DFT results

Crystal	Case	Method	Remark	Result
amorphous indium-gallium oxide (3:1 In:Ga)	O atom (bonded to 3 In; 2.65 Å from the defect) at an O vacancy holding two H (charge 0; as two H on metals; the missing O was bonded to 3 In and 1 Ga; nearest metals In at 2.1 Å, Ga at 2.2 Å, In at 2.3 Å, In at 2.4 Å and In at 3.3 Å)	r²SCAN	not checked against measurements; a learned potential made the glass; with the core hole its sign may differ	initial-state O 1s core-level shift (CLS) from the mean O binding energy in the defect-free film -0.51 eV; initial-state contribution to the O 1s binding energy shift, referenced to the same atom with no defect present -0.19 eV
amorphous Ga2O3 (a-Ga2O3)	O atom (bonded to 3 Ga; 3.56 Å from the defect) at interstitial H (charge +1; as a hydroxyl; nearest metals Ga at 2.5 Å, Ga at 2.5 Å, Ga at 2.6 Å, Ga at 2.8 Å and Ga at 2.8 Å)	r²SCAN	not checked against measurements; a learned potential made the glass; without the cell's charged background, about 0.2 eV higher per unit of positive charge; with the core hole its sign may differ	initial-state O 1s core-level shift (CLS) from the mean O binding energy in the defect-free film -0.17 eV; initial-state contribution to the O 1s binding energy shift, referenced to the same atom with no defect present -0.01 eV
amorphous indium-zinc oxide (1:5 In:Zn)	O atom (bonded to 3 In and 1 Zn; 3.08 Å from the defect) at interstitial H (charge -1; as a hydroxyl; nearest metals Zn at 2.4 Å, Zn at 2.5 Å, Zn at 2.7 Å, Zn at 2.8 Å and In at 2.8 Å)	r²SCAN	not checked against measurements; a learned potential made the glass; it may ionize in a larger cell; metals trap two of the electrons, and in HSE06 such forms are almost never as stable as charge +1; includes a lasting rearrangement of the glass; without the cell's charged background, about 0.2 eV higher per unit of positive charge; with the core hole its sign may differ	initial-state O 1s core-level shift (CLS) from the mean O binding energy in the defect-free film -0.04 eV; initial-state contribution to the O 1s binding energy shift, referenced to the same atom with no defect present 0.07 eV
amorphous In-Ga-Zn oxide (In:Ga:Zn = 2:3:1)	O atom (bonded to 1 In, 1 Ga and 2 Zn; 3.04 Å from the defect) at an O vacancy (charge 0; the missing O was bonded to 3 In; nearest metals In at 1.8 Å, In at 2.0 Å, In at 2.5 Å, Zn at 3.4 Å and Ga at 3.5 Å)	r²SCAN	not checked against measurements; a learned potential made the glass; with the core hole its sign may differ	initial-state O 1s core-level shift (CLS) from the mean O binding energy in the defect-free film 0.33 eV; initial-state contribution to the O 1s binding energy shift, referenced to the same atom with no defect present 0.23 eV
amorphous In-Ga oxide (In:Ga = 1:2)	O atom (bonded to 1 In and 2 Ga; 1.69 Å from the defect) at interstitial H (charge +1; as a hydroxyl; nearest metals Ga at 2.3 Å, In at 2.6 Å, In at 2.6 Å, Ga at 2.7 Å and Ga at 2.7 Å)	r²SCAN	not checked against measurements; a learned potential made the glass; without the cell's charged background, about 0.2 eV higher per unit of positive charge; with the core hole its sign may differ	initial-state O 1s core-level shift (CLS) from the mean O binding energy in the defect-free film 0.27 eV; initial-state contribution to the O 1s binding energy shift, referenced to the same atom with no defect present 0.26 eV
amorphous In-Zn oxide (In:Zn = 5:1)	O atom (bonded to 4 In; 2.90 Å from the defect) at interstitial H (charge -1; as H on metal; nearest metals In at 1.9 Å, In at 1.9 Å, In at 3.1 Å, In at 3.3 Å and Zn at 3.4 Å)	r²SCAN	not checked against measurements; a learned potential made the glass; usually not the lowest form at this charge; without the cell's charged background, about 0.2 eV higher per unit of positive charge; with the core hole its sign may differ	initial-state O 1s core-level shift (CLS) from the mean O binding energy in the defect-free film -0.32 eV; initial-state contribution to the O 1s binding energy shift, referenced to the same atom with no defect present -0.17 eV
amorphous In2O3	O atom (bonded to 3 In; 3.47 Å from the defect) at interstitial H (charge -1; as H on metal; nearest metals In at 1.7 Å, In at 2.2 Å, In at 2.6 Å, In at 2.8 Å and In at 2.9 Å)	r²SCAN	not checked against measurements; a learned potential made the glass; usually not the lowest form at this charge; without the cell's charged background, about 0.2 eV higher per unit of positive charge; with the core hole its sign may differ	initial-state O 1s core-level shift (CLS) from the mean O binding energy in the defect-free film -0.53 eV; initial-state contribution to the O 1s binding energy shift, referenced to the same atom with no defect present -0.01 eV
amorphous In-Ga-Zn oxide (In:Ga:Zn = 2:1:1)	O atom (neighbours Ga at 1.86 Å (which has 5 O), Ga at 1.88 Å (5 O), Zn at 2.10 Å (4 O), In at 2.14 Å (6 O)), defect-free, quenched sample 8	r²SCAN	not checked against measurements; a learned potential made the glass	initial-state O 1s core-level shift (CLS) from the mean O binding energy in the defect-free film 0.61 eV
amorphous In-Ga-Zn oxide (In:Ga:Zn = 1:1:4)	O atom (bonded to 1 In, 1 Ga and 2 Zn; 3.78 Å from the defect) at interstitial H (charge +1; as a hydroxyl; nearest metals Zn at 2.3 Å, Ga at 2.4 Å, Zn at 2.5 Å, Ga at 2.6 Å and Zn at 3.1 Å)	r²SCAN	not checked against measurements; a learned potential made the glass; includes a lasting rearrangement of the glass; without the cell's charged background, about 0.2 eV higher per unit of positive charge; with the core hole its sign may differ	initial-state O 1s core-level shift (CLS) from the mean O binding energy in the defect-free film 0.52 eV; initial-state contribution to the O 1s binding energy shift, referenced to the same atom with no defect present 0.03 eV
amorphous gallium-zinc oxide (1:5 Ga:Zn)	O atom (neighbours Zn at 1.88 Å (which has 3 O), Zn at 1.96 Å (4 O), Zn at 2.00 Å (4 O), Zn at 2.08 Å (4 O)), defect-free, quenched sample 4	r²SCAN	not checked against measurements; a learned potential made the glass	initial-state O 1s core-level shift (CLS) from the mean O binding energy in the defect-free film 0.29 eV
amorphous indium-gallium oxide (1:1 In:Ga)	O atom (bonded to 1 In and 2 Ga; 3.70 Å from the defect) at interstitial H (charge -1; as H on metal; nearest metals In at 1.8 Å, Ga at 2.9 Å, Ga at 3.0 Å, Ga at 3.2 Å and Ga at 3.3 Å)	r²SCAN	not checked against measurements; a learned potential made the glass; usually not the lowest form at this charge; without the cell's charged background, about 0.2 eV higher per unit of positive charge; with the core hole its sign may differ	initial-state O 1s core-level shift (CLS) from the mean O binding energy in the defect-free film -0.79 eV; initial-state contribution to the O 1s binding energy shift, referenced to the same atom with no defect present -0.14 eV
amorphous indium-zinc oxide (1:2 In:Zn)	O atom (bonded to 1 In and 3 Zn; 2.96 Å from the defect) at interstitial H (charge -1; as a hydroxyl; nearest metals Zn at 2.2 Å, Zn at 2.4 Å, Zn at 2.5 Å, Zn at 2.5 Å and Zn at 2.6 Å)	r²SCAN	not checked against measurements; a learned potential made the glass; it may ionize in a larger cell; metals trap two of the electrons, and in HSE06 such forms are almost never as stable as charge +1; includes a lasting rearrangement of the glass; without the cell's charged background, about 0.2 eV higher per unit of positive charge; with the core hole its sign may differ	initial-state O 1s core-level shift (CLS) from the mean O binding energy in the defect-free film -0.31 eV; initial-state contribution to the O 1s binding energy shift, referenced to the same atom with no defect present 0.15 eV
amorphous phase of In-Ga-Zn-O with 3:2:1 cation stoichiometry	O atom (bonded to 2 In and 1 Ga; to 2 In, 1 Ga and 1 Zn without the defect; 2.58 Å from the defect) at an O vacancy holding one H (charge -1; as H on metal; the missing O was bonded to 1 In, 1 Ga and 1 Zn; nearest metals In at 1.9 Å, Ga at 2.0 Å, Zn at 2.4 Å, In at 2.5 Å and Ga at 3.0 Å)	r²SCAN	not checked against measurements; a learned potential made the glass; it may ionize in a larger cell; metals trap two of the electrons, and in HSE06 such forms are almost never as stable as charge +1; includes a lasting rearrangement of the glass; without the cell's charged background, about 0.2 eV higher per unit of positive charge; with the core hole its sign may differ	initial-state O 1s core-level shift (CLS) from the mean O binding energy in the defect-free film -0.36 eV; initial-state contribution to the O 1s binding energy shift, referenced to the same atom with no defect present -0.40 eV
amorphous In-Ga-Zn oxide (In:Ga:Zn = 1:2:1)	O atom (bonded to 2 In and 2 Zn; 2.98 Å from the defect) at an O vacancy holding two H (charge +2; as one H on metal and a hydroxyl; the missing O was bonded to 2 Ga and 1 Zn; nearest metals Ga at 1.7 Å, Zn at 2.1 Å, Ga at 2.9 Å, Ga at 3.1 Å and Zn at 3.3 Å)	r²SCAN	not checked against measurements; a learned potential made the glass; includes a lasting rearrangement of the glass; without the cell's charged background, about 0.2 eV higher per unit of positive charge; with the core hole its sign may differ	initial-state O 1s core-level shift (CLS) from the mean O binding energy in the defect-free film -0.01 eV; initial-state contribution to the O 1s binding energy shift, referenced to the same atom with no defect present 0.18 eV
low-density amorphous InGaZnO4 (5.24 g/cm³)	O atom (bonded to 2 Ga and 1 Zn; 2.52 Å from the defect) at an O vacancy with one H 4.2 Å away (charge -1; as H on metal; the missing O was bonded to 2 In and 1 Zn; the metals nearest to the vacant site are In at 1.6 Å, In at 1.8 Å, Zn at 2.2 Å, Zn at 2.6 Å and In at 3.4 Å)	r²SCAN	not checked against measurements; a learned potential made the glass; metals trap two of the electrons, and in HSE06 such forms are almost never as stable as charge +1; without the cell's charged background, about 0.2 eV higher per unit of positive charge; with the core hole its sign may differ	initial-state O 1s core-level shift (CLS) from the mean O binding energy in the defect-free film -0.01 eV; initial-state contribution to the O 1s binding energy shift, referenced to the same atom with no defect present -0.03 eV
amorphous indium-gallium oxide (2:1 In:Ga)	O atom (bonded to 3 In; 3.24 Å from the defect) at an O vacancy holding one H (charge -1; as H on metal; the missing O was bonded to 2 In and 1 Ga; nearest metals Ga at 1.9 Å, In at 2.1 Å, In at 2.3 Å, In at 3.2 Å and Ga at 3.3 Å)	r²SCAN	not checked against measurements; a learned potential made the glass; metals trap two of the electrons, and in HSE06 such forms are almost never as stable as charge +1; without the cell's charged background, about 0.2 eV higher per unit of positive charge; with the core hole its sign may differ	initial-state O 1s core-level shift (CLS) from the mean O binding energy in the defect-free film -0.43 eV; initial-state contribution to the O 1s binding energy shift, referenced to the same atom with no defect present 0.02 eV
amorphous phase of In-Ga-Zn-O with 2:1:3 cation stoichiometry	O atom (neighbours Ga at 1.89 Å (which has 5 O), In at 2.15 Å (5 O), In at 2.16 Å (6 O); 2.78 Å from the defect) at interstitial H (charge -1; as H on metal; nearest metals Zn at 1.9 Å, In at 1.9 Å, Zn at 2.1 Å, Zn at 2.2 Å and In at 3.4 Å)	r²SCAN	not checked against measurements; a learned potential made the glass; usually not the lowest form at this charge; includes a lasting rearrangement of the glass; without the cell's charged background, about 0.2 eV higher per unit of positive charge; with the core hole its sign may differ	initial-state O 1s core-level shift (CLS) from the mean O binding energy in the defect-free film -0.45 eV; initial-state contribution to the O 1s binding energy shift, referenced to the same atom with no defect present -0.50 eV
amorphous indium-zinc oxide (1:3 In:Zn)	O atom (bonded to 2 In and 2 Zn; 3.06 Å from the defect) at an O vacancy (charge +2; the missing O was bonded to 4 Zn; nearest metals Zn at 1.9 Å, Zn at 2.1 Å, Zn at 2.4 Å, Zn at 2.9 Å and Zn at 2.9 Å)	r²SCAN	not checked against measurements; a learned potential made the glass; without the cell's charged background, about 0.2 eV higher per unit of positive charge; with the core hole its sign may differ	initial-state O 1s core-level shift (CLS) from the mean O binding energy in the defect-free film 0.48 eV; initial-state contribution to the O 1s binding energy shift, referenced to the same atom with no defect present 0.24 eV
amorphous phase of In-Ga-Zn-O with 5:1:3 cation stoichiometry	O atom (bonded to 1 In, 1 Ga and 1 Zn; 3.01 Å from the defect) at an O vacancy holding one H (charge -1; as H on metal; the missing O was bonded to 4 In; nearest metals In at 1.8 Å, In at 1.9 Å, In at 2.1 Å, In at 2.8 Å and Ga at 3.7 Å)	r²SCAN	not checked against measurements; a learned potential made the glass; it may ionize in a larger cell; metals trap two of the electrons, and in HSE06 such forms are almost never as stable as charge +1; without the cell's charged background, about 0.2 eV higher per unit of positive charge; with the core hole its sign may differ	initial-state O 1s core-level shift (CLS) from the mean O binding energy in the defect-free film -0.54 eV; initial-state contribution to the O 1s binding energy shift, referenced to the same atom with no defect present -0.04 eV
amorphous gallium-zinc oxide (1:2 Ga:Zn)	O atom (bonded to 1 Ga and 3 Zn; 2.88 Å from the defect) at an O vacancy holding one H (charge +1; as H on metal; the missing O was bonded to 2 Ga and 1 Zn; nearest metals Zn at 1.9 Å, Ga at 2.0 Å, Ga at 2.4 Å, Zn at 3.2 Å and Ga at 3.3 Å)	r²SCAN	not checked against measurements; a learned potential made the glass; without the cell's charged background, about 0.2 eV higher per unit of positive charge; with the core hole its sign may differ	initial-state O 1s core-level shift (CLS) from the mean O binding energy in the defect-free film 0.45 eV; initial-state contribution to the O 1s binding energy shift, referenced to the same atom with no defect present 0.00 eV
amorphous gallium-zinc oxide (2:1 Ga:Zn)	O atom (bonded to 1 Ga and 2 Zn; 3.23 Å from the defect) at an O vacancy (charge +2; the missing O was bonded to 3 Ga; nearest metals Ga at 1.7 Å, Ga at 1.9 Å, Ga at 2.5 Å, Ga at 3.3 Å and Zn at 3.3 Å)	r²SCAN	not checked against measurements; a learned potential made the glass; includes a lasting rearrangement of the glass; without the cell's charged background, about 0.2 eV higher per unit of positive charge; with the core hole its sign may differ	initial-state O 1s core-level shift (CLS) from the mean O binding energy in the defect-free film 0.34 eV; initial-state contribution to the O 1s binding energy shift, referenced to the same atom with no defect present 0.79 eV
amorphous phase of In-Ga-Zn-O with 4:2:3 cation stoichiometry	O atom (bonded to 3 In and 1 Zn; 3.60 Å from the defect) at an O vacancy (charge +2; the missing O was bonded to 2 In, 1 Ga and 1 Zn; nearest metals In at 2.1 Å, Zn at 2.3 Å, Ga at 2.5 Å, In at 2.7 Å and In at 3.4 Å)	r²SCAN	not checked against measurements; a learned potential made the glass; without the cell's charged background, about 0.2 eV higher per unit of positive charge; with the core hole its sign may differ	initial-state O 1s core-level shift (CLS) from the mean O binding energy in the defect-free film 0.56 eV; initial-state contribution to the O 1s binding energy shift, referenced to the same atom with no defect present 0.14 eV
amorphous phase of In-Ga-Zn-O with 1:4:1 cation stoichiometry	O atom (bonded to 3 Ga; 3.46 Å from the defect) at interstitial H (charge -1; as a hydroxyl; nearest metals Ga at 2.4 Å, Ga at 2.4 Å, Ga at 2.5 Å, In at 2.6 Å and Ga at 2.8 Å)	r²SCAN	not checked against measurements; a learned potential made the glass; metals trap two of the electrons, and in HSE06 such forms are almost never as stable as charge +1; includes a lasting rearrangement of the glass; without the cell's charged background, about 0.2 eV higher per unit of positive charge; with the core hole its sign may differ	initial-state O 1s core-level shift (CLS) from the mean O binding energy in the defect-free film 0.36 eV; initial-state contribution to the O 1s binding energy shift, referenced to the same atom with no defect present -0.34 eV
amorphous phase of In-Ga-Zn-O with 2:1:2 cation stoichiometry	O atom (bonded to 3 In and 1 Ga; 3.87 Å from the defect) at interstitial H (charge -1; as H on metal; nearest metals In at 1.8 Å, In at 2.0 Å, Zn at 2.4 Å, Zn at 2.7 Å and In at 3.2 Å)	r²SCAN	not checked against measurements; a learned potential made the glass; usually not the lowest form at this charge; without the cell's charged background, about 0.2 eV higher per unit of positive charge; with the core hole its sign may differ	initial-state O 1s core-level shift (CLS) from the mean O binding energy in the defect-free film -0.11 eV; initial-state contribution to the O 1s binding energy shift, referenced to the same atom with no defect present 0.02 eV
amorphous gallium-zinc oxide (1:1 Ga:Zn)	O atom (bonded to 3 Ga; 3.40 Å from the defect) at an O vacancy (charge +2; the missing O was bonded to 3 Ga; nearest metals Ga at 1.8 Å, Ga at 2.2 Å, Ga at 2.5 Å, Zn at 2.9 Å and Zn at 3.8 Å)	r²SCAN	not checked against measurements; a learned potential made the glass; includes a lasting rearrangement of the glass; without the cell's charged background, about 0.2 eV higher per unit of positive charge; with the core hole its sign may differ	initial-state O 1s core-level shift (CLS) from the mean O binding energy in the defect-free film 0.55 eV; initial-state contribution to the O 1s binding energy shift, referenced to the same atom with no defect present -0.11 eV
amorphous indium-gallium oxide (1:5 In:Ga)	O atom (bonded to 1 In and 2 Ga; 2.91 Å from the defect) at an O vacancy (charge +2; the missing O was bonded to 3 Ga; nearest metals Ga at 2.2 Å, Ga at 2.3 Å, Ga at 2.3 Å, Ga at 3.4 Å and In at 3.4 Å)	r²SCAN	not checked against measurements; a learned potential made the glass; without the cell's charged background, about 0.2 eV higher per unit of positive charge; with the core hole its sign may differ	initial-state O 1s core-level shift (CLS) from the mean O binding energy in the defect-free film 0.38 eV; initial-state contribution to the O 1s binding energy shift, referenced to the same atom with no defect present 0.63 eV
amorphous phase of In-Ga-Zn-O with 1:3:6 cation stoichiometry	O atom (bonded to 1 In and 2 Zn; to 1 In, 1 Ga and 2 Zn without the defect; 3.18 Å from the defect) at interstitial H (charge -1; as H on metal; nearest metals Zn at 1.6 Å, Zn at 1.8 Å, Zn at 2.6 Å, Ga at 2.9 Å and Ga at 3.4 Å)	r²SCAN	not checked against measurements; a learned potential made the glass; usually not the lowest form at this charge; includes a lasting rearrangement of the glass; without the cell's charged background, about 0.2 eV higher per unit of positive charge; with the core hole its sign may differ	initial-state O 1s core-level shift (CLS) from the mean O binding energy in the defect-free film -0.39 eV; initial-state contribution to the O 1s binding energy shift, referenced to the same atom with no defect present 0.03 eV
amorphous phase of In-Ga-Zn-O with 4:1:1 cation stoichiometry	O atom (bonded to 2 In and 1 Zn; 3.99 Å from the defect) at an O vacancy (charge +2; the missing O was bonded to 4 In; nearest metals In at 2.2 Å, In at 2.5 Å, In at 2.5 Å, In at 2.6 Å and In at 3.1 Å)	r²SCAN	not checked against measurements; a learned potential made the glass; without the cell's charged background, about 0.2 eV higher per unit of positive charge; with the core hole its sign may differ	initial-state O 1s core-level shift (CLS) from the mean O binding energy in the defect-free film 0.01 eV; initial-state contribution to the O 1s binding energy shift, referenced to the same atom with no defect present 0.38 eV
amorphous indium-zinc oxide (2:1 In:Zn)	O atom (bonded to 2 In and 1 Zn; 3.54 Å from the defect) at interstitial H (charge -1; as a hydroxyl; nearest metals Zn at 2.4 Å, In at 2.8 Å, In at 2.9 Å, In at 3.0 Å and In at 3.1 Å)	r²SCAN	not checked against measurements; a learned potential made the glass; metals trap two of the electrons, and in HSE06 such forms are almost never as stable as charge +1; without the cell's charged background, about 0.2 eV higher per unit of positive charge; with the core hole its sign may differ	initial-state O 1s core-level shift (CLS) from the mean O binding energy in the defect-free film -0.65 eV; initial-state contribution to the O 1s binding energy shift, referenced to the same atom with no defect present 0.32 eV
amorphous phase of In-Ga-Zn-O with 1:3:2 cation stoichiometry	O atom (of a hydroxyl; neighbours Ga at 1.91 Å (which has 4 O), Ga at 1.94 Å (5 O); H at 0.997 Å; 1.0 Å from the defect) at interstitial H (charge +1; as a hydroxyl; nearest metals Ga at 2.4 Å, Ga at 2.5 Å, Ga at 2.5 Å, Zn at 2.6 Å and In at 3.1 Å)	r²SCAN	not checked against measurements; a learned potential made the glass; without the cell's charged background, about 0.2 eV higher per unit of positive charge; with the core hole its sign may differ	initial-state O 1s core-level shift (CLS) from the mean O binding energy in the defect-free film 1.40 eV; initial-state contribution to the O 1s binding energy shift, referenced to the same atom with no defect present 1.64 eV
amorphous In-Ga-Zn oxide (In:Ga:Zn = 10:1:1)	O atom (bonded to 3 In; 3.04 Å from the defect) at interstitial H (charge -1; as H on metal; nearest metals In at 1.8 Å, Zn at 2.7 Å, In at 2.9 Å, In at 3.3 Å and Ga at 3.3 Å)	r²SCAN	not checked against measurements; a learned potential made the glass; the structure isn't a minimum in HSE06; usually not the lowest form at this charge; without the cell's charged background, about 0.2 eV higher per unit of positive charge; with the core hole its sign may differ	initial-state O 1s core-level shift (CLS) from the mean O binding energy in the defect-free film -0.64 eV; initial-state contribution to the O 1s binding energy shift, referenced to the same atom with no defect present -0.47 eV
amorphous gallium-zinc oxide (5:1 Ga:Zn)	O atom (bonded to 3 Ga; 3.26 Å from the defect) at an O vacancy (charge +2; the missing O was bonded to 2 Ga and 1 Zn; nearest metals Ga at 1.8 Å, Zn at 2.4 Å, Ga at 2.5 Å, Ga at 3.2 Å and Ga at 3.5 Å)	r²SCAN	not checked against measurements; a learned potential made the glass; without the cell's charged background, about 0.2 eV higher per unit of positive charge; with the core hole its sign may differ	initial-state O 1s core-level shift (CLS) from the mean O binding energy in the defect-free film 0.02 eV; initial-state contribution to the O 1s binding energy shift, referenced to the same atom with no defect present -0.19 eV